With r2SCAN, we obtain for the (100) surface of CsCl-type RuSi (Pm-3m) (ending in half a plane of Si over Ru) a workfunction of 4.67 eV.